Calculated properties

Formula	Symmetry	Method	Remark	Enthalpy of formation [eV/atom]
rhombohedral B2Al2Sb3As	R3m, rhombohedral	PET-OMAD-S (machine-learned potential)	-	0.31
tetragonal PbHgTe2	P4/mmm, tetragonal	GGA-PBEsol	-	-0.17
PbZnSTe	Pmmn	GGA-PBE	-	-0.33
InAlCuO4	R3m	SevenNet-l3i5 (machine-learned potential)	-	-1.71
tetragonal La2MoSbTe2	P-4m2, tetragonal	optB88-vdW	doubtful: it includes the strain energy of another functional's geometry	-0.63
orthorhombic PbBi2HfO6	Pmm2, orthorhombic	TPSS	doubtful: it includes the strain energy of another functional's geometry	-1.71
orthorhombic Gd3SbO7	Cmcm, orthorhombic	PBE+U	-	-3.35
BaIn2SiGe	I4mm	r²SCAN	doubtful: it includes the strain energy of another functional's geometry	-0.28
tetragonal TiWTe8	P422, tetragonal	PET-OMat-S (machine-learned potential)	-	-0.21
monoclinic TiPt2NiSi4	Pm, monoclinic	GGA-PBEsol	doubtful: it includes the strain energy of another functional's geometry	-0.60
orthorhombic W5Nb	Cmmm, orthorhombic	MACE-MPA-0 (machine-learned potential)	-	-0.04
hexagonal CoVTe4	P-6m2, hexagonal	LDA	doubtful: it includes the strain energy of another functional's geometry	-0.20